Simulation summary

We ran HSE06@PBE on tetragonal rutile SnO₂(100) (12.1-Å-thick slab) and found that its ionization potential (IP) is 9.29 eV. In experiments on SnO2 (P42/mnm), the ionisation energy is 7.9 eV (valence band maximum relative to vacuum).
When the (110) surface of B2 NiAl (space group Pm-3m) (8.2 Å film) is calculated with PBEsol (remark: doubtful: it includes the strain energy of another functional's geometry), the surface energy σ is 1.84 J/m².
We ran PBE on SnNiCoSi(110) (space group No. 99) (9.1-Å-thick slab) and found that its workfunction is 4.42 eV.
We ran PBE+D3 on a two-dimensional crystal of As₂Se₃ (space group No. 14) (3L) and found that its ionization potential (IP) is 5.09 eV.
When Co4HfZrSi2Ge2 (space group Amm2) is calculated with MACE-MPA-0 (machine-learned potential), the volume per atom is 14.1 Å³ per atom.
When F at the O position (6-fold site) in MgNa₆O₄ (space group No. 186) (sublattice concentration 1/16) is calculated with PBE, the lattice parameter a is 7.760 Å, the lattice parameter c is 5.941 Å, the average distance from the dopant site to its nearest neighbor is 2.062 Å and the relative variation of the volume per atom is 2.534 %.
We ran r²SCAN on eta-Sn₄Au(110) (space group No. 68) (11.5-Å-thick slab) and found that its mean nearest-neighbour distance is 2.809 Å, its distance between the top and bottom atomic planes of the slab is 10.36 Å and its shortest interatomic distance d_min is 2.741 Å.
We ran HSE06@PBE on the (001) surface of GaAlS3 (space group C2/m) (20.6 Å film) and found that its electron affinity is 4.89 eV.